a-GaZnO (Ga:Zn = 1:2), Zn atom (bonded to 4 O at 1.94 to 2.11 Å), quenched, defect-free, sample ID 7 by r²SCAN (remark: such values missed their lab check; a learned potential made the glass) -> ⁶⁷Zn quadrupole coupling C_Q (eQV_zz/h) 30.6 MHz, EFG tensor asymmetry 0.39
sodium in place of an zirconium atom in amorphous Ru50Zr50, site-averaged by r²SCAN (remark: not checked against measurements; a learned potential made the glass; only 1 site gave a value; sites were chosen for an easy hop of the host's atom) -> E_b(solute–V_Zr), neighbouring pair, positive for attraction 0.30 eV
Sn–O bond cleavage in Sn(OH)3-OSn(OH)3 (a cluster model of SnO2) by H3PO4 in aqueous solution, 2 added explicit waters, c(etchant) = 1 mol/L, via initial addition of the new group to the metal by ωB97M-V/C-PCM//B3LYP-D4 (remark: this method missed its lab check; rough, as its top isn't a saddle; the metal has fewer neighbors than in many solids, so may react far more easily than its film; the metal may hold too few waters; ωB97M-V's barriers on metals are below measured ones; forms with a further bridge, which can be much lower, were left out) -> free energy of activation ΔG_act (25 °C, max. rise from reactants or any prior minimum) 58.7 kJ/mol, per-bond log10 TST rate (rate in s⁻¹) for 1 M etchant at T = 25 °C 2.5
a shorted capacitor of wurtzite Ga0.67Sc0.33N (0001) between Si-ended CoSi2(111) electrodes, 8 cation planes thick, ordered alloy with zigzag chains of the rarer cation, fluorite-type CoSi2 strained to fit the film, abrupt single-domain model by RPBE on r2SCAN+rVV10 geometries (remark: not checked against measurements) -> out-of-plane electric field in the film (negative when opposite to the polarization) 3.2 MV/cm
zinc-blende GaAs (F-43m), Ga on As's site next to a vacancy of As, charge -1, atom: Ga with 3 As at 2.39 to 2.40 Å, 2.9 Å from the defect by r²SCAN -> Ga Bader charge q (ground state) 0.61 e, Ga Bader charge variation ΔQ with respect to the perfect lattice -0.06 e
a-SiO2 surface with OH coverage of 4.1 nm⁻², etch step (*O)2SiF2 + Cl2(g) → (*O)SiClF2 + *OCl (Cl2 breaking the Si-O back bond; once the site has reacted with 1 HF), reacting Si: initial d(Si-F) = 1.57, 1.58 Å, d(Si-O) = 1.60, 1.61 Å, 1.60 Å bond broken, 1.45 nm² supercell by HSE06-D3(BJ)//r2SCAN+rVV10 (remark: r2SCAN+rVV10 missed its lab check on barriers; a higher saddle may lie on the way; a lower path may exist; a spin crossing wasn't calculated; one patch of a glass that a learned potential made; one site of one small amorphous model; the surface is metastable, as it has a lower form) -> E_a (from the adsorbed state) 3.38 eV, ΔE_TS vs. isolated reactants 2.91 eV, reverse barrier height 1.77 eV, effective barrier (largest energy rise from an earlier to a later state along the pathway) 3.38 eV
amorphous InGaZnO4 with a low mass density of 5.53 g cm⁻³, O atom (neighbours Ga at 1.83 Å (which has 4 O), Zn at 1.98 Å (4 O), In at 2.16 Å (5 O), Zn at 2.49 Å (5 O)), quenched, defect-free, sample ID 6, 1 eV broadening applied, energy calibrant: measured ZnO peak by r2SCAN with a full core hole (remark: not checked against measurements; a learned potential made the glass) -> O K-edge σ_abs at peak 1 of 2 1.23 Mb, X-ray absorption cross-section σ at the 2nd of 2 O K-edge peaks 0.78 Mb
AlN(0001) with every top Al capped, three quarters by NH2 and one quarter by NH3, recoil ejection of Al(NH2) from the surface, simulated at 0 K in a 1.00 nm² cell, one trajectory: Al(NH2) (3 Al-N bonds to the surface, Al 2.42 Å below the highest atom) kicked as a whole along the outward normal with 13.92 eV, the departing fragment being the kicked atoms plus any ligands held on them, less any that have broken away by r2SCAN molecular dynamics (remark: may be off, as the trajectory didn't conserve energy well) -> total on-site magnetic moment of the departing fragment's atoms at 372.81 fs 0.27 μB, total on-site magnetic moment of the departing fragment's atoms at 416.59 fs 0.25 μB